First-principles data

MoMn$_{2}$Ge [I4/mmm, no. 139] was studied in DFT-r2SCAN, where its largest sphere-integrated spin magnetic moment equals 3.45 Bohr magnetons. YCrSe3 [Pnma] was studied in r²SCAN shifted to the HSE06 gap, where its long-wavelength index of refraction equals 3.35, its electronic part of the relative permittivity (ε$_{el}$) equals 11.2, its n at 589 nm equals 3.66, its optical anisotropy Δn in the long-wavelength limit equals 0.275, its 589 nm birefringence equals 0.147 and its direct absorption onset at α = 1 μm⁻¹ equals 1.22 eV. Within r²SCAN+rVV10, Bi$_{2}$MnSr [I4/mmm, no. 139] is found to have a C11 of 86.0 GPa, a C12 of 28.6 GPa, a C13 of 21.6 GPa, a C33 of 49.1 GPa, a C44 of 25.5 GPa and a C66 of 40.3 GPa. Within DFT-r2SCAN, GaPdRh$_{2}$Sc$_{4}$ [R$\bar{3}$m, no. 166] is found to have an atomic volume of 17 Å^3/atom.